When a (11-20)-oriented surface of Br₆HgRbSc in #149 (7.1-Å-thick slab) is calculated with r2SCAN+D3(BJ), the ionization potential is 7.3 eV.